With DFT-HSE06, we obtain for ZrAl3-type Pd3In (#139) (under uniaxial strain of +1% in the [001] direction) a V/N of 16.0 Å³/atom.

With rVV10, we obtain for PtSiO3 (#12) (remark: doubtful) a direction-averaged hole mass mh (harmonic mean) of 2.911 m0.

Calculations on CuAuSn (I4/mmm) (+1.5% biaxial strain in the (001) plane, other dimensions held) with DFT-r2SCAN yield an average distance from each atom to its closest neighbor of 2.704 Å, a distance from copper to the closest atom in its first coordination shell of 2.669 Å and a maximum first-shell bond length around copper of 2.957 Å.

Calculations on Zr2AuP (#38) with PET-OMat-S (machine-learned potential) yield an incompressibility of 139 GPa.

Calculations on CaBeSe2 (#8) with DFT-PBEsol yield a V/N of 22.5 Å³/atom.

Calculations on Rh3CoGa2 (P2/m) with DFT-r2SCAN (remark: without LO-TO splitting) yield an ω_max(Γ) of 249 1/cm.

With PET-OMAD-S (machine-learned potential), we obtain for Mo2Al3 (#43) a wavenumber of the lowest-lying optical phonon at the Brillouin zone centre (negative if imaginary) of 73.92 1/cm.

With DFT-PBEsol, we obtain for GdGa3O6 (#146) (under uniaxial strain of +2.4% in the [0001] direction) (remark: without LO-TO splitting) an ω_max(Γ) of 654 1/cm.

Calculations on GePtO4 (#109) with DFT-PBEsol yield a computed VBM–CBM gap of 0.83 eV.

Calculations on Sr2PdO4 (Cmmm) with r²SCAN+D3(BJ) (remark: without LO-TO splitting) yield an ω_max(Γ) of 506 1/cm.

Calculations on TlCl2Br (#8) (under 1.5 GPa pressure) with B1WC yield a computed VBM–CBM gap of 2.92 eV.

Calculations on SrMgPdSnGe (#20) with DFT-PBEsol yield an incompressibility of 64 GPa.

With DFT-PBEsol, we obtain for CuSc4AlTe8 (#111) (remark: doubtful) an average high-frequency dielectric constant of 8.686 and a direction-averaged n(0) of 2.947.

Calculations on La5Ga (Cmmm) with DFT-HSE06 yield a density of electronic states g(E) within roughly 0.2 eV on either side of the Fermi level of 1.011 states/eV per atom.

With DFT-HSE06, we obtain for SbSO (#139) ([110] axis strained by +2%, remaining dimensions unchanged) (remark: doubtful) a computed min. direct gap of 1.192 eV.

With DFT-PBEsol, we obtain for MgCuN (#131) an incompressibility of 124 GPa.